First-principles data

Within OFR2, Fe7Ga (I4/mmm, #139) (remark: doubtful: it includes the strain energy of another functional's geometry) is found to have a formation energy of -0.1 eV atom⁻¹.